Computed values

Crystal & Symmetry & Theory & Remark & γ_surf [J/m²] \\
\hline
(111) CuHg surface & P4/nmm, no. 129 & r2SCAN & perhaps lowered by a distortion & 0.56 \\
(311) Sc6Ta2C7 surface & Fm-3m, no. 225 & LDA & - & 2.22 \\